Calculated properties

crystal  space group  theory  volume [Å^3/atom]
Ag-Au-Fe compound AgAu2Fe4  Cmmm, No. 65  PET-OMat-S (machine-learned potential)  14.9
zirconium disulphide (ZrS2)  R-3m, No. 166  DFT (LDA)  21.7